CaMnCl6 in C2 was studied in rVV10 (remark: doubtful), where its hole mass (harmonic mean over directions) equals 2.594 m_e.
LaAu2ZnSi in I-4m2, tetragonal (with the lattice vectors of LaAu2ZnAl) was studied in r2SCAN, where its density of states within about 0.2 eV of the Fermi level equals 0.430 states/eV per atom, its Drude plasma energy (mean over directions) equals 4.527 eV, its Drude plasma energy (in the basal plane) equals 4.894 eV, its Drude plasma energy (along c) equals 3.686 eV, its resistivity times mean free path, ρλ (mean over directions) equals 15.69 10⁻¹⁶ Ω m² and its resistivity times mean free path, ρλ (in the basal plane) equals 13.19 10⁻¹⁶ Ω m².
Within r2SCAN, Cd6S3Se2Te in P3m1 is found to have a lowest optical phonon at the zone centre (negative if imaginary) of 20.42 cm⁻¹.
Within PET-OMat-S (machine-learned potential), Y2Rh3Al in R-3m, rhombohedral is found to have an elastic constant C44 of 28.63 GPa, a Poisson's ratio (Hill average) of 0.320, a longitudinal speed of sound in a polycrystal of 4.904 km/s, a transverse speed of sound in a polycrystal of 2.521 km/s and an elastic Debye temperature of 320.3 K.